DFT results

We ran HSE06 ΔSCF on r²SCAN+rVV10 geometries on a surface O atom (bonded to Si, and to W of the adsorbate; 0.1 Å above the adsorbate-free surface's top heavy atom) beside the adsorbed product of the step O-WF5* + H2O → O-WF4(OH)* + HF (earlier: WF6 binds at O-H and loses F as HF) on hydroxylated α-cristobalite SiO2(101) (single silanols, 4.9 OH/nm²) (adsorption density 0.61 nm⁻²) (remark: its lab check passed, but had no case like this; the product may have lower forms) and found that its O 1s core-level binding energy (CLBE, from the surface's pre-adsorption vacuum level, aligned to one measured peak) is 537.96 eV and its O 1s CLS relative to the substrate component is 0.01 eV. When an O atom (bonded to Ru, and to 2 Ru of the surface; one of 2 alike) of intact adsorbed RuO4 on clean Ru(0001) (adsorption density 0.99 nm⁻²) is calculated with PBEsol ΔSCF on r²SCAN+rVV10 geometries (remark: its lab check passed, but had no case like this; partly dissociated, with a bond stretched by over 18%; at best metastable, as a reacted form is lower), the Fermi-referenced O 1s XPS binding energy calibrated to a single measured peak is 529.98 eV. When a surface O atom (bonded to 5 Al; 2.2 Å below the adsorbate-free surface's top heavy atom; one of 2 alike) beside reacted SiF2 (split into Si (on O) and 2 × F (on Al)) on clean (0001)-oriented α-Al2O3 surface (adsorption density 0.73 nm⁻²) is calculated with PBEsol ΔSCF on r²SCAN+rVV10 geometries (remark: its lab check passed, but had no case like this; other products may be lower), the O 1s core-level binding energy (CLBE, from the surface's pre-adsorption vacuum level, aligned to one measured peak) is 535.83 eV and the O 1s CLS relative to the substrate component is 0.37 eV. When an O atom (in C2H7OSi; bonded to H and Si, and to Hf of the surface) of the adsorbed product of the step O-SiMe2(NMe2)* + H2O → O-SiMe2(OH)* + HNMe2 (earlier: SiMe2(NMe2)2 binds at O-H and loses NMe2 as HNMe2) on hydroxylated m-HfO2(-111) with terminal and bridging OH coverages of 2.3 and 2.3 nm⁻² (adsorption density 0.76 nm⁻²) is calculated with r²SCAN ΔSCF on r²SCAN+rVV10 geometries (remark: its lab check passed, but had no case like this; the product may have lower forms), the O 1s core-level binding energy (CLBE, from the surface's pre-adsorption vacuum level, aligned to one measured peak) is 538.27 eV, the O 1s CLS relative to the substrate component is 3.07 eV, the initial-state contribution to the O 1s core-level shift relative to the substrate peak is 1.65 eV and the final-state component of the O 1s CLS (referenced to the substrate line) is 1.42 eV.